Simulation summary

amorphous indium-gallium oxide (1:2 In:Ga), Ga atom (bonded to 4 O; 3.34 Å from the defect) at an O vacancy with two H 3.5 and 4.1 Å away (charge 0; as two H on metals; the missing O was bonded to 1 In and 2 Ga; the metals nearest to the vacant site are Ga at 2.0 Å, In at 2.0 Å, Ga at 2.3 Å, In at 3.0 Å and In at 3.5 Å) by r2SCAN (remark: not checked against measurements; a learned potential made the glass; with the core hole its sign may differ) => Ga 1s BE shift (initial state only) vs. mean Ga BE of the defect-free film 0.60 eV, Ga 1s binding energy shift in the initial-state approximation, relative to the same atom without the defect 0.34 eV
amorphous gallium-zinc oxide (1:1 Ga:Zn), Ga atom (bonded to 4 O; 2.96 Å from the defect) at interstitial H (charge -1; as a hydroxyl; nearest metals Zn at 2.6 Å, Ga at 2.6 Å, Zn at 2.7 Å, Zn at 2.8 Å and Ga at 2.9 Å) by r2SCAN (remark: not checked against measurements; a learned potential made the glass; metals trap two of the electrons; without the cell's charged background, about 0.2 eV higher per unit of positive charge; with the core hole its sign may differ) => Ga 1s BE shift (initial state only) vs. mean Ga BE of the defect-free film -0.39 eV, Ga 1s binding energy shift in the initial-state approximation, relative to the same atom without the defect 0.01 eV